{"formula": "SnSi₃O₈", "sg": "C2", "xc": "HSE06 hybrid DFT", "calculated band-gap energy [eV]": 5.7}
{"formula": "Al2TeS4", "sg": "C2/m", "xc": "r²SCAN+D3(BJ)", "calculated band-gap energy [eV]": 1.9}